1. Mo(110), with half a layer of O in threefold hollows (2×1), reaction Ru(EtCp)2 → C14H17Ru* + H* (by C-H scission, on the surface's metal atoms; Ru(EtCp)2 = bis(ethylcyclopentadienyl)ruthenium) at a full inhibitor layer of butanethiol (bound by BuSH → C4H9S* + ½ H2; 5.0 per nm²), less one molecule per cell,, 1.82 nm² cell: r2SCAN+rVV10 (remark: an unconfirmed saddle; the reference layer relaxed to a lower form) Bader charge of the reacting Mo atom at the transition state 0.88 e, Bader charge of the reacting C atom at the transition state -0.18 e, Bader charge of the reacting H atom at the transition state -0.28 e